We ran DFT-HSE06 on rhombohedral Ru1 Si2 Zr1 (#166) (fixed ZrCoSi2 cell) and found that its computed Eg is 0.00 eV.
When orthorhombic Al2 Co4 Ge1 In1 (#47) is calculated with HSEsol, the computed Eg is 0.00 eV.
We ran HSEsol on cubic I6 Rb2 Se1 (#225) and found that its computed Eg is 1.53 eV.
We ran HISS on monoclinic Pd1 Pt1 Zn10 (#12) and found that its computed Eg is 0.00 eV.
When rhombohedral F6 In1 Ni1 (#148) (uniaxial [0001] strain of +3%) is calculated with DFT-r2SCAN, the computed Eg is 0.86 eV.
We ran DFT-HSE06 on rhombohedral Ge7 Si3 (#160) (+1% (0001) biaxial strain) and found that its computed Eg is 0.93 eV.
When tetragonal Mg4 Pb1 Se1 Te4 (#139) (at p = 6 GPa) is calculated with DFT (LDA), the computed Eg is 0.30 eV.
When orthorhombic Nb1 Ta1 V1 (#74) is calculated with HISS, the computed Eg is 0.00 eV.
We ran DFT-HSE06 on orthorhombic potassium nitrate (#59) and found that its computed Eg is 5.17 eV.
We ran HSE06+D3 on trigonal Al1 As1 Se1 Si1 (#156) (uniaxial [11-20] strain of -1%) and found that its computed Eg is 1.71 eV.
We ran DFT-HSE06 on rhombohedral Pb4 S4 Se1 Sn1 (#166) and found that its computed Eg is 0.57 eV.
When B3 magnesium selenide (at p = 0.5 GPa) is calculated with r²SCANh, the computed Eg is 3.93 eV. In the lab, MgSe (zincblende, F-43m) at ambient pressure shows a band gap of 4.0 eV.